Computed values

## hydroxylated monoclinic HfO2(-111), with 2.3 terminal OH and 2.3 bridging OH per nm², then modified (OH replaced by F: 3.1 per nm²), recoil ejection of HfF from the surface, kick along the outward normal to the group HfF as a whole, which has 5 Hf-O and 1 Hf-F bonds to the surface and whose Hf lies 1.85 Å below the highest atom, 1.31 nm² cell at 0 K, one trajectory after a recoil of 22.6 eV
r²SCAN molecular dynamics results
remark: may be off, as the trajectory didn't conserve energy well
ΔE_pot(t = 11.8 fs): 1.48 eV
ΔE_pot(t = 22.3 fs): 3.35 eV
ΔE_pot(t = 35.8 fs): 5.37 eV
ΔE_pot(t = 49.3 fs): 8.08 eV
ΔE_pot(t = 65.8 fs): 10.91 eV
ΔE_pot(t = 86.8 fs): 13.04 eV

## Si(100)-(2×1), with one F on each dimer atom, one impact of a neutral 25 eV Xe atom, incident along the normal, aimed at a point 0.1 Å from the highest Si atom, on a line that passes 0.59 Å from F 1.5 Å above the top and 0.10 Å from Si at the top, slab at 0 K, depths below the host's highest atom, negative above it
r²SCAN molecular dynamics results
remark: one trajectory, not a mean
ΔE_pot(t = 482.3 fs): 11.96 eV
ΔE_pot(t = 524.3 fs): 11.87 eV

## reconstructed β-Si3N4(0001) surface, free of adsorbates, one impact of a neutral 25 eV Ar atom, incident along the normal, on a line that passes 0.67 Å from N 0.5 Å below the top and 1.64 Å from Si 0.9 Å below the top, slab at 0 K, depths below the host's highest atom, negative above it
r²SCAN molecular dynamics results
remark: one trajectory, not a mean
ΔE_pot(t = 1.2 fs): 0.00 eV
ΔE_pot(t = 7.1 fs): 0.23 eV
ΔE_pot(t = 13.1 fs): 2.04 eV
ΔE_pot(t = 19.7 fs): 7.82 eV
ΔE_pot(t = 21.2 fs): 8.88 eV
ΔE_pot(t = 29.4 fs): 10.08 eV